Computed values

cyclo[C(C(CH2)(CH3))CHCHC(CH3)CHCH] adsorbed on Ru(10-11) / rev-vdW-DF2 / shortest bond from adsorbate C to surface Ru 2.13 Å / longest C-C bond length within the adsorbate 1.51 Å